Simulation summary

* Al diffusion along the coincidence interface of Rh(111) with Si-terminated 3C-SiC(111), matched at 4:3 surface cells, rotated by 30°, SiC strained by 0.7% and 0.7%: DFT-PBEsol (remark: the same calculation in r2SCAN missed its lab check; an idealized interface) excess energy of Al on a substitutional site over the most favorable Al configuration there 0.00 eV, energy of the Al–vacancy pair on the Rh lattice sites above the Al ground-state configuration there 1.57 eV
* Al diffusion in fcc Rh (bulk): DFT (r2SCAN) (remark: this method missed its lab check) excess energy of Al on a substitutional site over the most favorable Al configuration there 0.00 eV, energy of the Al–vacancy pair on the Rh lattice sites above the Al ground-state configuration there 1.77 eV